| compound | system | theory | remark | result |
|---|---|---|---|---|
| freestanding Hf0.5Zr0.5O2 membrane with (111) faces and 5 cation layers, derived from the polar oIII polymorph (Pca2_1) | c-axis polarization, alternating hafnium and zirconium planes, uptake of 2 OH⁻ per 45 Å² on the positive face and as many H⁺ on the negative face | one-shot HSE06 on r²SCAN+rVV10 orbitals and geometries | not checked against measurements; sensitive to the arrangement of H; the k-mesh can miss a band edge | χ (bulk CBM, P⁺ surface) 0.66 eV; Eea relative to the bulk conduction-band edge (negatively polarised face) 0.61 eV |
| a free-standing (110) film of 8 cation layers cut from α-PbO2-type (Pbcn) GeO2 | indexed on a 4.3 × 5.3 × 4.8 Å cell, bare | one-shot HSE06 on r²SCAN+rVV10 orbitals and geometries | not checked against measurements; the k-mesh can miss a band edge | electron affinity measured from the bulk EC to the mean of the two surface vacuum levels 5.21 eV |